crystal & space group & functional & formation energy [eV per atom] \\
\hline
MgSnBi2 & I-42d & PBEsol & 0.03 \\